At the DFT-LDA level, Li2PdBr6 (space group R-3) shows a shear modulus (VRH average) of 11.56 GPa, a Young's modulus (Voigt–Reuss–Hill average) of 29.72 GPa, a C11 of 48.86 GPa, a C12 of 14.71 GPa and a C13 of 14.98 GPa.

According to DFT (PBEsol), MnReB8 (space group P2/m) has a net magnetic moment μ of 0.06 Bohr magnetons per atom.

According to SevenNet-l3i5 (machine-learned potential), Hf3Ti3Ru4Ir2 (space group P4/mmm) has an average volume per atom of 16.2 Å3/atom.

According to hybrid DFT (HSE06), Re3Pt12Cu (space group P4/mmm) (+1.5% shear, axes [001] and [100]) has a calculated E_gap of 0.00 eV.